r2SCAN-D4/SMD//B3LYP-D4 run on H2O2 + Sn(OH)3(OIn(OH)2(H2O)) → Sn(OH)3(OOH) + In(OH)3(H2O) (in water), 1 M in pure H2O, no dissociation, no explicit solvent waters (remark: checked against only a few measurements) finished: Gibbs free energy change for the reaction at 25 °C = 17.8 kJ/mol
HSE06 on r2SCAN geometries run on In-Ga-Zn oxide (amorphous, 4:1:1 metal atomic ratio), Ga atom (neighbours O at 1.80, 1.84 and 1.85 Å; nearest metal Zn at 2.76 Å; 1.69 Å from the defect) with the most spin in its sphere at an O vacancy (charge +1; the missing O was bonded to 1 In, 1 Ga and 2 Zn; nearest metals Ga at 1.7 Å, Zn at 2.3 Å, In at 2.4 Å, Zn at 2.5 Å and Zn at 3.3 Å) (remark: a learned potential made the glass; it may ionize in a larger cell; this form is never the stable one in HSE06) finished: integrated s spin density within the atom's PAW sphere = 0.070 electrons, p-orbital spin population in the atom's PAW sphere = 0.084 electrons, l = 2 spin population in the atom's PAW augmentation sphere = 0.013 electrons
PBEsol ΔSCF on r2SCAN+rVV10 geometries run on α-cristobalite SiO2(101) with 4.9 single silanols per nm², Mo atom (in C8H20MoN3; bonded to 3 N, and to O of the surface) of the adsorbed product of the step O-Mo(NtBu)2(NMe2)* + NH3 → O-Mo(NtBu)2(NH2)* + HNMe2 (earlier: Mo(NtBu)2(NMe2)2 binds at O-H and loses NMe2 as HNMe2), coverage 0.61 per nm² (remark: not checked against measurements; the product may have lower forms; less sure for a transition metal in a compound) finished: core-level Mo 3d5/2 binding-energy shift (relative to Mo bonded to 4 N in gaseous Mo(NtBu)2(NMe2)2) = 1.31 eV
r2SCAN+rVV10 run on one Fe atom on free-standing graphene with a six-atom hole (one ring) (remark: this method missed its lab check) finished: E_sheet + E_free atom − E_sheet+atom at the most stable site = 6.18 eV, E_f at the lowest-energy site (μ_Fe = bulk Fe) = -1.29 eV, lowest-energy-site energy with respect to an adatom on the pristine monolayer = -5.52 eV
r2SCAN+rVV10 run on individual molybdenum atom adsorbed on Si(111) whose outermost atoms are each terminated by one chlorine atom finished: shortest adatom–Si bond length at the global-minimum site = 2.38 angstrom, height above the topmost atom of the clean surface at the most stable adsorption site = -1.35 angstrom, adatom spin moment magnitude (Hirshfeld) at the preferred adsorption site = 0.00 μ_B
HSE06 on r2SCAN geometries run on amorphous Ga-Zn-O with Ga:Zn = 5:1, O atom (neighbours Ga at 1.82 Å (which has 4 O), Ga at 1.90 Å (3 O), Ga at 1.95 Å (5 O); 3.29 Å from the defect) at an O vacancy holding one H (charge 0; as H on metal; the missing O was bonded to 2 Ga and 1 Zn; nearest metals Ga at 1.9 Å, Ga at 2.0 Å, Zn at 2.3 Å, Ga at 3.2 Å and Ga at 3.3 Å) (remark: not checked against measurements; a learned potential made the glass; it may ionize in a larger cell; this form is never the stable one in HSE06) finished: ¹⁷O isotropic hyperfine coupling constant = -53.9 MHz, ¹⁷O hyperfine coupling A_xx (smallest-magnitude principal value) = -44.8 MHz, principal ¹⁷O HFCC (middle in magnitude) = -45.1 MHz, largest-magnitude principal value of the ¹⁷O hyperfine tensor = -71.7 MHz
PBE0-D3(BJ)//ωB97X-D3(BJ) run on reaction RuClBr3(g) + e⁻ → RuBr3⁺(g) + Cl(g) + 2e⁻ (remark: not checked against measurements; a ground state's spin is unsure) finished: thermochemical threshold E_th(0 K) = 11.58 eV
ωB97M-V//PBE0-D3(BJ) in PySCF run on gas-phase reaction Al(iPr-amd)Cl2 → Al(iPr-amd)Cl + Cl, iPr-amd: N,N'-diisopropylacetamidinate (remark: not checked against measurements) finished: enthalpy of reaction at 298 K = 535.4 kJ/mol
r2SCAN+rVV10 run on wurtzite-structure AlN with 33.3% of its cation sites occupied by Sc, (0001) epitaxial film, +2% biaxial strain, alloy modeled by one Al32Sc16N48 SQS finished: density (ρ) = 3.353 g cm⁻³, effective polar phonon frequency perpendicular to the c axis = 595 cm^-1, effective polar phonon frequency for E ∥ c = 450 cm^-1
ωB97M-V//ωB97X-D3(BJ) run on gas-phase dissociation Si(NMe2)⁺ → Si + NMe2⁺ (remark: not checked against measurements; a ground state's spin is unsure; the ion is taken intact, though it has a lower isomer) finished: dissociation energy at 0 K = 6.52 eV
PBEsol on r2SCAN geometries run on Pt substituted at the Ta position in non-crystalline TaN, mean across local environments, one per site (remark: not checked against measurements; a learned potential made the glass; some hops don't start from their lowest state; some hops end in hardly any well; sites were chosen for an easy hop of the host's atom) finished: activation barrier for a jump into an adjacent vacant Ta site = 0.67 eV
B2GP-PLYP-D3(BJ)//ωB97X-D3(BJ) run on e + SiF(NH3) → NH3 + SiF+ + 2e (dissociative ionization, gas phase) (remark: not checked against measurements) finished: thermochemical threshold E_th(0 K) = 8.08 eV